Simulation summary

1. Ba2MgMoN4 (I-4, tetragonal): an independent-particle absorption spectrum (r2SCAN, shifted to HSE06's gap) birefringence at 589 nm 0.185, refractive index at 589 nm 2.58, theoretical height of the onset of absorption above the band gap 0.12 eV
2. LiMoSbO6 (Pbcn): an independent-particle absorption spectrum (r2SCAN, shifted to HSE06's gap) birefringence at 589 nm 0.241, refractive index at 589 nm 2.41, theoretical height of the onset of absorption above the band gap 0.23 eV